- c-In2O3, O-site Se, charge 0, atom: In with 5 O at 2.08 to 2.24 Å and 1 Se at 2.49 Å, 2.5 Å from the defect: DFT-r2SCAN Bader charge of In (ground state) 1.82 e, change in the Bader charge of In (from the perfect crystal) -0.12 e
- InGaZnO4 (P2/m), In-site Hf next to F in an interstitial position, Ga and Zn ordered in rows, charge 0, on the In site with 6 O at 2.17 to 2.23 Å: DFT-r2SCAN Bader charge of In (one atom 5.0 Å from the defect's centre) 1.94 e